Computed values

* amorphous Ga2O3, Ga atom (neighbours O at 1.90, 1.91, 1.97 and 2.05 Å; H at 1.57 Å; nearest metal Ga at 3.04 Å; 1.57 Å from the defect) at interstitial H (charge -1; as H on metal; nearest metals Ga at 1.6 Å, Ga at 2.5 Å, Ga at 3.0 Å, Ga at 3.2 Å and Ga at 3.3 Å): DFT-r2SCAN (remark: such values missed their lab check; a learned potential made the glass; usually not the lowest form at this charge; includes a lasting rearrangement of the glass) ⁷¹Ga quadrupolar coupling constant C_Q -20.8 MHz, electric field gradient asymmetry parameter 0.20
* sinoite (disilicon dinitride oxide), C-O pair (C_{N}–O_{N}), charge +1, spin 1/2, about C1 symmetry, nucleus: O with 3 Si at 1.76 to 1.80 Å, part of the defect, 2.8 Å from the atom with the most spin: DD-PBE0 on HSE06 geometries ¹⁷O isotropic hyperfine coupling constant 1.89 MHz, anisotropic ¹⁷O hyperfine coupling constant b (A∥ = a + 2b) 0.18 MHz, nuclear quadrupole coupling constant of ¹⁷O 6.42 MHz, Voronoi spin population of the atom 0.000 electrons
* SiH3SiH2SiH2 adsorbed on the Si-terminated (111) face of NiSi2 after preadsorption of 5.2 CH2CHCH2 species per nm², simulation cell of 1.15 nm² in the surface plane: optB88-vdW//rev-vdW-DF2 (remark: the same calculation in rev-vdW-DF2 missed its lab check on clean surfaces; the surface itself rearranges; an adsorbed state may be short-lived; the layer has a lower arrangement that the search missed; the search may have missed a lower arrangement of the layer) change in adsorption energy relative to the clean surface (positive = weaker binding) 0.96 eV
* polar Pca2₁ phase of ZrO2 with 12.5 cat.% Ti, epitaxial constraint: polar phase (001), biaxial strain 0%, orientation of lowest energy for this phase, 1 SQS, Zr28Ti4O64: r²SCAN+rVV10 average Bader charge of Ti 2.36 e, average Bader charge of Zr 2.69 e, average Bader charge of O -1.32 e
* reaction Ni(iPr-amd)2* → Ni(CH3CH(CH3)NC(CH2)NCH(CH3)CH3)(iPr-amd)* + H* on Ni/Si-terminated NiSi(111) precovered with 0.6 iPr-amd per nm², 1.54 nm² cell, iPr-amd: N,N'-diisopropylacetamidinate: harmonic transition-state theory on optB88-vdW//rev-vdW-DF2 (remark: the same calculation in rev-vdW-DF2 missed its lab check on clean surfaces' barriers; may be too fast, as any rise to the separated fragments isn't counted) log10(reaction probability per collision from the gas) at 300 °C, site blocking by the layer ignored 0.0
* slab model of the monoclinic ZrO2 (001) surface (P21/c, free-standing, 6 cation layers), 2×1 cell, bare, 1 Hf_Zr per 54 Å² cell, dopants in the outermost cation layer: r²SCAN+rVV10 (remark: this method missed its lab check) segregation energy from the film's middle (negative if favorable) 0.070 eV per Hf
* interstitial H near the interface of Al2O3 on Ge(001), 0.0 Å into the amorphous Al2O3 from interface 2, the lower (001) face of Ge against Al2O3, bonded to 1 O at charge +1, bonded to 1 Ge at charge -1, Fermi level at the VBM of Ge, against H2 molecules: DFT-HSE06 (remark: one site in one model; its depth differs with its charge; not checked against measurements) ΔE_f, charge state -1 0.93 eV
* amorphous indium-zinc oxide (5:1 In:Zn), In atom (bonded to 6 O; 3.86 Å from the defect) at an O vacancy holding one H (charge -1; as H on metal; the missing O was bonded to 3 In; nearest metals In at 1.8 Å, In at 2.1 Å, In at 2.4 Å, In at 3.4 Å and In at 3.6 Å): HSE06 on r²SCAN geometries (remark: such values missed their lab check, which had only other elements; a learned potential made the glass; it may ionize in a larger cell; metals trap two of the electrons, and in HSE06 such forms are almost never as stable as charge +1) C_Q (e²qQ/h) of ¹¹⁵In 251 MHz